## Ga1 K1 Te2 in I-42d
hybrid DFT (HSE06) results
volume: 36.9 Å³ per atom